With RPBE//rev-vdW-DF2, we obtain for the reaction Al(N(CH3)2)(CH3)* → Al(CH3)* + N(CH3)2* on Al/Sc-terminated Al3Sc(111) (remark: the saddle has no imaginary mode on a rigid slab) an E_TS − E_IS, with the adsorbed reactant as initial state of 0.58 eV.
Calculations on the reaction CH3C(O)CC(CH)O* → CH2C(O)CC(CH)O* + H* on Ir(211) with optB88-vdW//rev-vdW-DF2 (remark: the same calculation in rev-vdW-DF2 missed its lab check) yield an E_TS − E_IS, with the adsorbed reactant as initial state of 0.79 eV.
With optB88-vdW//rev-vdW-DF2, we obtain for the reaction MoCp(CO)2(NO)* → Mo(CO)2(NO)* + (Cp)* on Mo(110) (remark: the same calculation in rev-vdW-DF2 missed its lab check; it probably has a faster way to split; DFT didn't follow the whole path) an E_TS − E_IS, with the adsorbed reactant as initial state of 2.69 eV and an apparent activation energy relative to the gas-phase reactant of -3.27 eV.
Calculations on the reaction Mo(CH3C(CH2)(CH3)N)((CH3)3CN)* → Mo((CH3)3CN)* + CH3C(CH2)(CH3)N* on Si-terminated hexagonal MoSi2(10-11) with optB88-vdW//rev-vdW-DF2 (remark: the same calculation in rev-vdW-DF2 missed its lab check; the saddle has no imaginary mode on a rigid slab) yield an E_TS − E_IS, with the adsorbed reactant as initial state of 1.17 eV.
Calculations on the reaction MoH2Cp2* → MoH2(cyclo[CCHCHCHCH])(Cp)* + H* on Si-terminated Mo5Si3(110) with r2SCAN+rVV10//rev-vdW-DF2 (remark: the same calculation in rev-vdW-DF2 missed its lab check; the saddle has no imaginary mode on a rigid slab) yield an E_TS − E_IS, with the adsorbed reactant as initial state of 0.82 eV and an apparent activation energy relative to the gas-phase reactant of -0.89 eV.
Calculations on the reaction Ta((CH3)3CN)(N(CH3)2)3* → Ta((CH3)3CN)(N(CH3)2)2* + N(CH3)2* on Al-terminated Al3Ta(110) with RPBE//rev-vdW-DF2 (remark: the reactant is unbound in this method, so this means little) yield an E_TS − E_IS, with the adsorbed reactant as initial state of 0.45 eV.
Calculations on F atom transfer from adsorbed Al(CH3)F to the Al-terminated Al3Ti(110) surface, leaving Al(CH3)* with r2SCAN+rVV10//rev-vdW-DF2 (remark: the same calculation in rev-vdW-DF2 missed its lab check) yield an E_TS − E_IS, with the adsorbed reactant as initial state of 0.60 eV.
Calculations on the dissociation of adsorbed RuOF₂ into adsorbed RuF₂ and O on Ru(0001) with r2SCAN+rVV10//rev-vdW-DF2 (remark: the same calculation in rev-vdW-DF2 missed its lab check; may be bound too weakly, as this method favours another spin; further bonds break past the saddle) yield an E_TS − E_IS, with the adsorbed reactant as initial state of 0.37 eV and an apparent activation energy relative to the gas-phase reactant of -4.27 eV.
With r2SCAN+rVV10//rev-vdW-DF2, we obtain for cyclo[CH(SiCl3)CHCHCHCH]* → C5H5* + SiCl3* on the Si-terminated (011) surface of MnP-type RhSi (b < a < c) (remark: the same calculation in rev-vdW-DF2 missed its lab check) an E_TS − E_IS, with the adsorbed reactant as initial state of 1.97 eV and an apparent activation energy relative to the gas-phase reactant of 0.01 eV.
With rev-vdW-DF2, we obtain for the reaction AlH* → Al* + H* on Al/Ir-terminated IrAl(110) (remark: this method missed its lab check; an earlier saddle may be higher; only an estimate, as no saddle converged) an E_TS − E_IS, with the adsorbed reactant as initial state of 0.35 eV.
Calculations on the reaction NHN* → N2* + H* on Rh(211) with optB88-vdW//rev-vdW-DF2 (remark: the same calculation in rev-vdW-DF2 missed its lab check; the barrier may be far too high, as the path may not begin at the reactant's lowest pose) yield an E_TS − E_IS, with the adsorbed reactant as initial state of 0.84 eV.
With RPBE//rev-vdW-DF2, we obtain for SiH3CH3(a) → CH3(a) + SiH3(a) at the Si-terminated NbSi2(10-12) surface an E_TS − E_IS, with the adsorbed reactant as initial state of 1.31 eV and an apparent activation energy relative to the gas-phase reactant of 1.21 eV.
Calculations on the reaction cyclo[C(CH3)(SiH3)CHCHCHCH]* → (MeCp)* + SiH3* on Sc/Si-terminated ScSi(010) (axes c < a < b) with RPBE//rev-vdW-DF2 (remark: the program warned about an electronic state; it probably has a faster way to split) yield an E_TS − E_IS, with the adsorbed reactant as initial state of 0.36 eV and an apparent activation energy relative to the gas-phase reactant of -0.38 eV.
Calculations on CH2NH(a) → CH2N(a) + H(a) on CoSi(100)-Co/Si with RPBE//rev-vdW-DF2 yield an E_TS − E_IS, with the adsorbed reactant as initial state of 1.44 eV and an apparent activation energy relative to the gas-phase reactant of 0.21 eV.
Calculations on cyclo[C(CH2CH3)(SiCl)CHCHCHCH]* -> cyclo[C(CH2CH3)(Si)CHCHCHCH]* + Cl* on Si-terminated CoSi2(111) with r2SCAN+rVV10//rev-vdW-DF2 (remark: the same calculation in rev-vdW-DF2 missed its lab check; the saddle has no imaginary mode on a rigid slab; a lower path, on which other bonds change too, may exist; the barrier may be too low, as DFT didn't follow the whole path) yield an E_TS − E_IS, with the adsorbed reactant as initial state of 1.02 eV.
With optB88-vdW//rev-vdW-DF2, we obtain for H loss from cyclo[C(CHCH3)CHCHCHCH]* to the surface, giving cyclo[C(CHCH2)CHCHCHCH]* + H*, on Ni(111) (remark: the same calculation in rev-vdW-DF2 missed its lab check) an E_TS − E_IS, with the adsorbed reactant as initial state of 0.68 eV and an apparent activation energy relative to the gas-phase reactant of -2.02 eV.